First-principles data

Within r²SCAN+rVV10, a vacuum-separated HfO2 (010) slab containing 8 cation planes and constructed from the non-centrosymmetric orthorhombic structure (space group Pca2_1) (c as the polar axis, uptake of 2 H2O per surface in a 26 Å² cell) (remark: the same calculation in HSE06 missed its lab check; sensitive to the arrangement of H; the k-mesh can miss a band edge) is found to have an IP (bulk VBM, average of both sides) of 7.26 eV.

a free-standing (001) film of 2 cation layers cut from polar orthorhombic (Pca21) ZrO2 (polar axis c, in-plane lattice relaxed, with areas as cut, bare, faces named by its polarization as cut) was studied in one-shot HSE06 on r²SCAN+rVV10 orbitals and geometries (remark: not checked against measurements; the film left that phase as it relaxed, and what it became depends on the search; the k-mesh can miss a band edge), where its ionization potential of the positively poled surface equals 9.37 eV, its ionization potential of the negatively polarized surface equals 9.37 eV, its E_vac − E_CBM at the positive polar face equals 3.03 eV, its electron affinity (negative polarization face) equals 3.03 eV and its calculated band gap (counting any surface states) equals 6.34 eV.

Within one-shot HSE06 on r²SCAN+rVV10 orbitals and geometries, an M-phase (P21/c) Hf0.5Zr0.5O2 (-111) film with 5 layers of metal ions and vacuum on both sides (Hf and Zr planes interleaved one by one, -1.5% applied biaxial strain, both faces bare) (remark: this method missed its lab check; the k-mesh can miss a band edge) is found to have a bulk-based ionization potential (IP) of the surface with higher E_vac of 8.13 eV and an IE from the bulk valence band edge (lower-E_vac face) of 8.09 eV.